Formula  Symmetry  Theory  Compression modulus [GPa]
Y$_5$Bi$_4$Se  I4/m, #87  r2SCAN+rVV10  64
IrO$_3$  Pnna, #52  r²SCAN  93
Ti$_2$ZnSb$_3$  C2/m, #12  r²SCAN  81
Ga$_2$Se$_5$  C2, #5  r2SCAN+rVV10  20
LiNb7O12  P21/c  r²SCAN  154
Sc6Sb3N5  P-3m1  r²SCAN  118
PmB$_4$  P4/mbm, #127  r²SCAN  182
Bi(TeO$_3$)I  P2$_1$/c, #14  r2SCAN+D4  26
YRh3Be  Pm-3m  r²SCAN  161
Ir$_8$Zn$_4$GaSi$_3$  I4/mmm, #139  r²SCAN  265
Sc2NbSi2  P4/mbm  r²SCAN  116
TlNbV$_2$O$_8$  P2$_1$/m, #11  r²SCAN  18